Computed values

amorphous SiO$_2$ with 4.1 OH per 100 Å² of surface, reaction [C4H12NSi]* + Mo(PhEt)2 → [C4H12NSi]Mo(PhEt)* + PhEt (Mo(PhEt)2 = bis(ethylbenzene)molybdenum) at a full inhibitor layer of bis(dimethylamino)dimethylsilane (bound by SiMe2(NMe2)2 + H* → SiC4H12N* + C2H7N; 2.1 per nm²), slab cell with a surface area of 1.45 nm²
functional: r2SCAN+rVV10
remark: not checked against measurements; from a constrained structure, not a true saddle; one patch of a glass that a learned potential made; the slab has a lower form
ΔE$_{TS}$ (vs. separated reactants): 1.16 eV
transition-state energy relative to the adsorbed state: 1.89 eV